Simulation summary

DFT-r2SCAN predicts that TaNbB2 (Amm2) has a resistivity–mean free path product along the worst axis of 19.3 ×10⁻¹⁶ Ω m².

DFT-r2SCAN gives ZnRh₉Ti₂ (P4/mmm) a resistivity–mean free path product along the worst axis of 10.6 ×10⁻¹⁶ Ω m².

DFT-r2SCAN gives Sn₂Pt₃Mg₂ (R3m) a resistivity–mean free path product along the worst axis of 16.1 ×10⁻¹⁶ Ω m².

DFT-r2SCAN gives BaSr2In2 (P4/mbm) a resistivity–mean free path product along the worst axis of 39.3 ×10⁻¹⁶ Ω m².

DFT-r2SCAN predicts that Al₆GaAg (P4/mmm) has a resistivity–mean free path product along the worst axis of 7.48 ×10⁻¹⁶ Ω m².

DFT-r2SCAN gives Nb₃CrS₆ (P6₃22) a resistivity–mean free path product along the worst axis of 154 ×10⁻¹⁶ Ω m² and a degree of transport spin polarisation of 51 %.

DFT-r2SCAN predicts that In₂Ba₃GeSi (Imm2) has a resistivity–mean free path product along the worst axis of 444 ×10⁻¹⁶ Ω m².

DFT-r2SCAN gives GaRhSr (Pnma) a resistivity–mean free path product along the worst axis of 49.4 ×10⁻¹⁶ Ω m².

DFT-r2SCAN predicts that Ir₃Sc₂Y (P4/mmm) has a resistivity–mean free path product along the worst axis of 24.3 ×10⁻¹⁶ Ω m².

DFT-r2SCAN gives Ga₂Ti₆C (P6̄2m) a resistivity–mean free path product along the worst axis of 59.8 ×10⁻¹⁶ Ω m².

DFT-r2SCAN gives Fe₂CeGe₂ (I4/mmm) a resistivity–mean free path product along the worst axis of 53.3 ×10⁻¹⁶ Ω m² and a degree of transport spin polarisation of 3 %.

DFT-r2SCAN predicts that AuAgMg₄ (C2/m) has a resistivity–mean free path product along the worst axis of 16.1 ×10⁻¹⁶ Ω m².